Computed values

According to OFR2, CrNiRh2 [P4/mmm] (remark: doubtful) has a DOS near EF (about ±0.4 eV) of 1.193 states/eV per atom, a spin polarisation near the Fermi level of 39.69 % and a maximum site-projected spin moment of 2.138 μ_B.

At the HSE06 hybrid DFT level, the (010) surface of CsVCl6 [C2/m] (13.8 Å film) shows a calculated lowest direct band-gap energy E_dir of 1.977 eV.

At the HSEsol level, the (010) surface plane of Ti₂WCo₃Ge₃ [Amm2, #38] (15.7 Å film) (remark: doubtful) shows a vacuum work function of 3.91 eV.

According to mTASK, the (100) surface plane of BaFeRhAs₂ [I4̄m2, #119] (7.9 Å film) has a calculated bandgap of 0.00 eV.

According to r2SCAN meta-GGA, Bi replacing Sn (BiSn) in Cu₂CdSnS₃Se [Cm, #8] (1 in 4) (remark: doubtful: the moment doesn't fit the electron count, so bands are partly filled on this k-mesh) has a total magnetization of the cell of 0.872 μ_B and a maximum site-projected spin moment of 0.095 μ_B.

According to vdW-DF-cx, Cu replacing Zn (CuZn) (next to 4 Ru and 8 Zn) in RuAg₂Zn₅ [C2/m, #12] (1 in 20) has a DOS near EF (about ±0.4 eV) of 0.344 states/eV per atom.

At the DFT (PBEsol) level, the (001) surface plane of LaScO₃ [P2₁/m, #11] (12.8 Å film) shows a γ_surf of 0.63 J/m².

According to DFT (PBEsol), Zr₃Cr₂N₅ [C2/m, #12] has a polycrystalline longitudinal elastic wave velocity vl of 7.954 km/s, a polycrystalline transverse sound velocity of 4.523 km/s and a θD^el of 684.0 K.